First-principles data

Cd3MgS2Se2 (P3m1)
functional: RPBE
hole mass (harmonic mean over directions): 0.419 m_e
shear modulus (Hill average): 14.78 GPa
Young's modulus (Hill average): 40.14 GPa
elastic constant C11: 68.44 GPa
elastic constant C12: 40.40 GPa

InGaPAs (P3m1)
functional: GGA-PBEsol
energy of formation: -0.25 eV per atom